Simulation summary

Calculations on an Al substitutional on Zr adjacent to a Ga substitutional on Zr in monoclinic ZrO2 (space group P2_1/c) (charge -1, spin 1/2, about C1 symmetry, nucleus: O with 1 Ga at 1.91 Å and 2 Zr at 2.13 to 2.19 Å, 2.56 Å from the atom with the most spin) with r2SCAN on HSE06 geometries (remark: this charge is never the stable one) yield a ¹⁷O quadrupolar coupling constant C_Q of -3.89 MHz and a net spin within the atom's Voronoi cell of 0.094 electrons.